Calculated properties

The reaction As(CH3)3(g) → As(CH3)2* + CH3* (dissociative adsorption; As(CH3)2 goes to the P atom and CH3 to the In atom) at two bonded surface atoms (bare In and bare P) on clean InP(110) surface (slab area 1.47 nm² per cell) was studied in r2SCAN+rVV10 (remark: charges from the smooth valence density), where its total Bader charge of the atoms that came from the gas, at the transition state equals 0.02 e and its summed Bader charge of the atoms from the gas phase in the adsorbed-product state equals -0.22 e.

Within r2SCAN+rVV10, the reaction InMe3 → InMe2* + Me* (dissociative adsorption) on bare ZrO2(-111) in the monoclinic phase (slab area 1.33 nm² per cell) (remark: the saddle may be that of another motion; charges from the smooth valence density) is found to have a total Bader charge of the atoms that came from the gas, at the transition state of 0.13 e.